Simulation summary

HI adsorbed on Ru(0001) precovered with 1.3 PhEt per nm², 1.59 nm² cell, PhEt: ethylbenzene
functional: rev-vdW-DF2
remark: this method missed its lab check on clean surfaces
surface binding energy of the adsorbate, E_b (negative if bound): -0.79 eV

Ge self-diffusion in bulk diamond-cubic Ge, charge 0
functional: HSE06
remark: not checked against measurements
migration barrier of the Ge vacancy: 0.20 eV
migration barrier of the Ge self-interstitial: 0.74 eV

a bilayer of GaSe-type GaInS2 (S-Ga-In-S from the bottom) in AbbA CbbC stacking, sites lettered from the bottom, anions in capitals
functional: rev-vdW-DF2
remark: not checked against measurements
VBM energy with the top-side vacuum level set to zero: -6.534 eV
CB edge position vs. top vacuum level: -5.218 eV

quartz (SiO₂) in P3₂21, pair made of a phosphorus dopant on a silicon site and the oxygen self-interstitial, total magnetic moment 1 μB for q = 0 and 0 μB for q = -1, metastable configuration at q = -1
functional: r²SCAN
remark: from an extrapolated curve; such barriers missed their lab check, and real ones can be far lower
classical thermal barrier for hole capture from the 1D configuration-coordinate model, starting charge state -1: 0.58 eV